Simulation summary

Task: estimate the r2SCAN meta-GGA result for a film of Nb₃In on 4H-SiC (0001).
Answer: interfacial energy 1.21 J/m2

Task: estimate the r2SCAN meta-GGA result for a film of ScCo₂ on 3C-SiC (100).
Answer: interfacial energy 1.59 J/m2